Task: estimate the DFT (LDA) result for substitutional Sn on the Ge site in TaGe in P213 (1 of 16 replaced).
Answer: DOS near EF (about ±0.4 eV) 0.398 states/eV per atom

Q: What does DFT-r2SCAN give for TiCo6P4 in P-6m2?
A: The unit-cell edge length a is 6.429 Å and the lattice constant c is 3.370 Å.

Q: What does DFT-PBEsol give for Y2FeC2 (001) in C2/m (16.9 Å thick film)?
A: The DOS near EF (about ±0.2 eV) is 0.670 states/eV per atom, the spin polarisation in the vicinity of the Fermi level is 11.37 % and the highest spin magnetic moment among all atomic sites is 0.618 μB.

Q: What does DFT-HSE06 give for a neutral Te-on-Se antisite in K2Li2SeTe in P4mm (relative to the pure elements, supercell of 48 atoms)?
A: The ΔEf is 0.33 eV.

Task: estimate the DFT-PBEsol result for Ba2Cu3O5 (010) in Immm (5.9 Å thick film).
Answer: work function Φ 3.85 eV

Q: What does N12 give for PbSn2Te3 (100) in Immm (9.0 Å thick film)?
A: The E_vac − E_VBM is 4.22 eV.

Task: estimate the DFT-PBEsol result for Nb3W in R-3m.
Answer: Debye characteristic temperature from elastic data 247.6 K

Q: What does N12-SX give for substitutional Sb on the Te site in a sheet of Mo2SSe2Te (12.5% Sb substitution) (remark: doubtful)?
A: The E_vac − E_VBM is 5.47 eV.

Q: What does DFT-r2SCAN give for a neutral P vacancy in Nb4B2SnP in P-6m2 (32-atom supercell)?
A: The DOS near EF (about ±0.4 eV) is 0.429 states/eV per atom.

Q: What does MACE-MPA-0 (machine-learned potential) give for a neutral Br vacancy (site 1 of 2) in Cs4HBr3 in Cmmm (relative to the pure elements, supercell of 32 atoms)?
A: The ΔEf is 3.92 eV.

Q: What does DFT-PBEsol give for Co5Cu in Pm (remark: doubtful: it relaxed to a cell whose proportions differ from the given one's by over 8%)?
A: The V/N is 10.5 A^3/atom.

Task: estimate the DFT-PBEsol result for Ag2SnSSe2 in Cm.
Answer: theoretical gap between the highest occupied and lowest unoccupied levels 0.000 eV

Q: What does DFT-r2SCAN give for Ir6Zn3AlGa2 in Cmmm?
A: The DOS near EF (about ±0.4 eV) is 0.245 states/eV per atom, the Voigt–Reuss–Hill shear modulus is 112.4 GPa, the Hill Young's modulus EH is 291.9 GPa, the mixing energy relative to Ir2ZnAl and Ir2ZnGa in the P4/mmm structure is 0.538 meV per atom, the Voigt-Reuss-Hill Poisson ratio ν_VRH is 0.298 and the longitudinal sound velocity vl (polycrystalline) is 5.031 km s⁻¹.

Task: estimate the DFT (LDA) result for a neutral Ti vacancy (site 2 of 2) in Ti4AuGaC2 in P-6m2 (32-atom cell) (remark: doubtful: the average over energy may be far from the value at the Fermi level itself, and can even change the other way).
Answer: DOS near EF (about ±0.4 eV) 0.599 states/eV per atom

Q: What does DFT-PBEsol give for YScAs (101) in P4/nmm (10.8 Å thick film)?
A: The work function Φ is 2.89 eV.

Q: What does vdW-DF-cx give for Ge3Bi2Te6 in P1?
A: The DOS near EF (about ±0.4 eV) is 0.268 states/eV per atom.

Q: What does DFT-PBEsol give for substitutional Cu on the Mg site (next to 3 S and 1 Te) in MgZn3S2Te2 in P3m1 (1 of 6 replaced) (remark: doubtful)?
A: The total spin moment per cell is 0.169 μB and the highest spin magnetic moment among all atomic sites is 0.035 μB.

Q: What does r2SCAN+rVV10 give for Ti4Co5Cu in P4/mmm?
A: The DOS near EF (about ±0.2 eV) is 0.830 states/eV per atom.

Q: What does DFT-HSE06 give for a neutral Al-on-Mg antisite in MgAl2Se4 in P-42m (28-atom supercell)?
A: The theoretical largest energy gap near the Fermi level is 2.800 eV and the theoretical gap between the highest occupied and lowest unoccupied levels is 0.000 eV.

Task: estimate the r2SCAN+rVV10 result for substitutional Se on the Te site (site 6 of 7) in W2Mo2STe7 in P1 (1 of 14 replaced).
Answer: theoretical largest energy gap near the Fermi level 0.731 eV and theoretical gap between the highest occupied and lowest unoccupied levels 0.731 eV

Task: estimate the SevenNet-l3i5 (machine-learned potential) result for a neutral Pt vacancy in Fe3Pt in Pm-3n (32-atom cell, Fe-rich).
Answer: ΔEf 3.60 eV

Task: estimate the DFT-PBEsol result for Ag2CdGeS4 in I-4.
Answer: effective mass of electrons 0.11 m₀

Task: estimate the DFT-PBEsol result for Pd6Cu5Ge (010) in Cmmm (18.9 Å thick film).
Answer: theoretical electronic band gap 0.00 eV

Q: What does DFT-HSE06 give for TaWMo2C4 (11-20) in P3m1 (7.3 Å thick film)?
A: The DOS near EF (about ±0.2 eV) is 0.406 states/eV per atom.